Formula & Symmetry & Theory & Maximum atomic magnetic moment μ$_{max}$ [Bohr magnetons] & Magnetization [T] & Energy of the lowest non-ferromagnetic order relative to the ferromagnetic state [meV per magnetic atom] \\
\hline
NaMnCrTe$_3$ & P$\bar{6}$c2 & DFT (r2SCAN) & 4.37 & 0.00 & -11.8 \\